With ωB97M-V/SMD//B3LYP-D4 with no outer waters, we obtain for [Ti(C6H6NO6)(OH)(H2O)](aq) (distorted octahedral, singlet, ligand bound by 1 amine N and 3 carboxyl O; ligand, in any protonation state: nitrilotriacetate) a min. Wiberg BO for Ti–O(carboxyl) of 0.65, a highest WBI among the bonds from Ti to the ligand's carboxyl O atoms of 0.66, a Wiberg bond index (WBI) for Ti–N(amine) of 0.27, a Ti-OH bond order (Wiberg) of 1.16 and a Ti–O(water) Wiberg bond order of 0.34. With ωB97M-V/SMD//B3LYP-D4 with no outer waters, we obtain for [Ti(C10H12N2O8)(H2O)](aq) (distorted pentagonal bipyramidal, singlet, ligand bound by 2 amine N and 4 carboxyl O; ligand, in any protonation state: ethylenediaminetetraacetate) a min. Wiberg BO for Ti–O(carboxyl) of 0.56, a highest WBI among the bonds from Ti to the ligand's carboxyl O atoms of 0.68, a lowest Wiberg bond order from Ti to the ligand's amine N of 0.38, a highest Wiberg bond order from Ti to the ligand's amine N of 0.39 and a Ti–O(water) Wiberg bond order of 0.39. With ωB97M-V/SMD//B3LYP-D4 with no outer waters, we obtain for aqueous [Ti(C4H5NO4)(OH)2(H2O)] (distorted octahedral, singlet, ligand bound by 1 amine N and 2 carboxyl O; ligand, in any protonation state: iminodiacetate) a min. Wiberg BO for Ti–O(carboxyl) of 0.51, a highest WBI among the bonds from Ti to the ligand's carboxyl O atoms of 0.59, a Wiberg bond index (WBI) for Ti–N(amine) of 0.30, a minimum Ti–OH Wiberg bond order of 1.05, a maximum Ti–OH Wiberg bond index of 1.06 and a Ti–O(water) Wiberg bond order of 0.33. Calculations on [Ti(C2O4)(OH)2(H2O)2](aq) (distorted octahedral, singlet, ligand bound by 2 carboxyl O; ligand, in any protonation state: oxalate) with ωB97M-V/SMD//B3LYP-D4 with no outer waters yield a min. Wiberg BO for Ti–O(carboxyl) of 0.48, a highest WBI among the bonds from Ti to the ligand's carboxyl O atoms of 0.56, a minimum Ti–OH Wiberg bond order of 1.08, a maximum Ti–OH Wiberg bond index of 1.09, a min. Ti–O(aqua) Wiberg bond order (WBO) of 0.27 and a max Wiberg BO for Ti–aqua bonds of 0.34.